formula	functional	remark	thermochemical threshold energy at 0 K [eV]
gas-phase dissociative ionization e⁻ + InMe3(NMe3) → InMe3⁺ + NMe3 + 2 e⁻	B2GP-PLYP-D3(BJ)//ωB97X-D3(BJ)	not checked against measurements	8.84
gas-phase electron-impact dissociative ionization AlI3 + e⁻ → I⁺ + AlI2 + 2e⁻	r2SCAN-D4//ωB97X-D3(BJ)	not checked against measurements	13.63